* rhombohedral Ti₂Se₃ [R-3c, No. 167], biaxially strained by +1% in the (0001) plane, cell otherwise fixed: OFR2 DOS near EF (about ±0.2 eV) 0.705 states/eV per atom, elastic strain energy 1.680 meV atom⁻¹, direction-averaged in-plane stress σip (positive for tension) 1.637 GPa
* rhombohedral Sc₂SiTe [R-3m, No. 166]: r²SCAN DOS near EF (about ±0.2 eV) 0.157 states/eV per atom, average Fermi velocity 5.684 10⁵ m/s
* rhombohedral BaAg₄As₂ [R-3m, No. 166]: PBEsol DOS near EF (about ±0.2 eV) 0.130 states/eV per atom, GH 20.17 GPa, E_VRH 55.19 GPa, single-crystal elastic constant C11 131.8 GPa, single-crystal elastic constant C12 63.05 GPa, single-crystal elastic constant C13 38.93 GPa
* La2CaAl [P4mm]: vdW-DF-C09 (remark: doubtful) DOS near EF (about ±0.2 eV) 1.055 states/eV per atom
* monoclinic HfAg [P2₁/m, No. 11], keeping the HfPd lattice: vdW-DF2 DOS near EF (about ±0.2 eV) 1.120 states/eV per atom, average Fermi velocity 2.489 10⁵ m/s
* monoclinic ordered Sn₀.₅Ge₁.₅C [Cm, No. 8], pressure: 2 GPa: HSE12s DOS near EF (about ±0.2 eV) 0.250 states/eV per atom
* tetragonal Zr₃C₂N [I4/mmm, No. 139]: r²SCAN DOS near EF (about ±0.2 eV) 0.208 states/eV per atom, GH 184.1 GPa, E_VRH 440.9 GPa, single-crystal elastic constant C11 480.7 GPa, single-crystal elastic constant C12 135.1 GPa, single-crystal elastic constant C13 111.7 GPa
* tetragonal PtAu₂Zn [P4/mmm, No. 123], keeping the NiAu₂Zn lattice: PBEsol DOS near EF (about ±0.2 eV) 0.232 states/eV per atom, Drude plasma energy ħω_p averaged over directions 5.030 eV, ωp (basal plane) 5.453 eV, Drude plasma frequency for light polarized along c 4.052 eV, ρ × λ (directional average) 16.30 10⁻¹⁶ Ω m², ab-plane ρ × λ 14.07 10⁻¹⁶ Ω m²
* cubic HfCu₄Zn [F-43m, No. 216]: HSE06 DOS near EF (about ±0.2 eV) 0.120 states/eV per atom, GH 67.30 GPa, E_VRH 172.8 GPa, single-crystal elastic constant C11 203.2 GPa, single-crystal elastic constant C12 98.18 GPa, single-crystal elastic constant C44 79.43 GPa
* orthorhombic Ag₄Al [Immm, No. 71]: SCAN DOS near EF (about ±0.2 eV) 0.235 states/eV per atom
* LaRhNiGa2 [I-4m2], on the lattice of SrRhNiGa2: LDA (VWN) DOS near EF (about ±0.2 eV) 0.702 states/eV per atom
* trigonal ZrTaSnS₆ [P3m1, No. 156], pressure: 2 GPa: LDA DOS near EF (about ±0.2 eV) 0.271 states/eV per atom
* trigonal WVSi₂C₄ [P3m1, No. 156]: HISS DOS near EF (about ±0.2 eV) 0.265 states/eV per atom
* orthorhombic NbAsS [Immm, No. 71], +3% uniaxial deformation along [001]: TM DOS near EF (about ±0.2 eV) 0.762 states/eV per atom, elastic strain energy 7.012 meV atom⁻¹, uniaxial stress (tension positive) 4.439 GPa
* trigonal VSnS₂Se₂ [P-3m1, No. 164], under biaxial strain of +2% in the (0001) plane: OFR2 DOS near EF (about ±0.2 eV) 0.428 states/eV per atom, DOS spin polarization near EF 76.99 %, highest spin magnetic moment among all atomic sites 1.377 Bohr magnetons
* orthorhombic WCo₂B₄ [Immm, No. 71]: r2SCAN+rVV10 DOS near EF (about ±0.2 eV) 0.224 states/eV per atom